First-principles data

- UNi₂Ba₂S₅ (space group C2/m, monoclinic): DFT (r2SCAN) maximum spin moment within an atomic sphere 1.82 μB
- Co₂₄Fe₅ (space group I4̄3m, cubic): DFT (r2SCAN) G 70.9 GPa, E-modulus 191 GPa, Poisson ratio 0.35, ρ_calc 8.80 g cm⁻³, B 210 GPa, elastic anisotropy index Aᵁ 0.37
- Ba(BrO₃)₂·H₂O (space group C2/c, monoclinic): DFT (r2SCAN) elastic stiffness C11 57.1 GPa, elastic stiffness C12 24.0 GPa, elastic stiffness C13 22.1 GPa, elastic stiffness C22 42.1 GPa, elastic stiffness C23 25.7 GPa, elastic stiffness C33 83.0 GPa
- Yb₂P₂O₇ (space group C2/m, monoclinic): DFT (r2SCAN) O 2p PDOS per atom integrated over occupied states 4.7, centroid of the occupied O 2p PDOS (E_VBM = 0) -7.95 eV
- Eu₂(C₄O₄)₂(C₂O₄)·4H₂O (space group P2₁/c, monoclinic): r2SCAN+rVV10 Eu magnetic moment 6.10 μB
- C21H16NOP (space group P-1): r2SCAN+rVV10 avg. Bader vol. (C) 11.2 Å^3, avg. Bader vol. (H) 6.5 Å^3, avg. Bader vol. (P) 18.5 Å^3, avg. Bader vol. (O) 19.1 Å^3, avg. Bader vol. (N) 13.7 Å^3
- Y3Rh3InSn2 (space group Amm2): DFT (r2SCAN) Fermi-level density of states g(EF) in the presence of SOC 0.73 per eV per atom
- Pt₃Ti₂Hf₃ (space group P6₃/mcm, hexagonal): DFT (r2SCAN) volume 18 Å³ per atom